Computed values

Task: estimate the RPBE result for Zn solute at the Σ11 (332)/[1$\bar{1}$0] symmetrical tilt grain boundary of bcc Mo (solute concentration at the boundary of 1 atom/0.93 nm²) (remark: the same calculation in r2SCAN missed its lab check).
Answer: minimum segregation energy over all sites, relative to a substitutional site in bulk Mo (negative if bound) -0.48 eV